| crystal | case | theory | remark | isotropic ³¹P hyperfine coupling a [MHz] | axial ³¹P hyperfine coupling b (A∥ = a + 2b) [MHz] |
|---|---|---|---|---|---|
| cubic GaP | P self-interstitial, charge 0, spin 1/2, about Cs symmetry, nucleus: P with 4 Ga at 2.33 to 2.37 Å, 4.66 Å from the atom with the most spin, mean of 2 alike | hybrid DFT (HSE06) | the isotropic part lacks core polarization | 75.8 | 10.2 |